Calculated properties

* cubic YAl2 (No. 227): r2SCANh unit-cell parameter a 7.849 angstrom [measured: a = 7.86 Å (MgCu2 type (C15))]
* full-Heusler Fe2VSn: HSEsol (remark: in its own antiferromagnetic order) net magnetic moment μ 0.00 μ_B/atom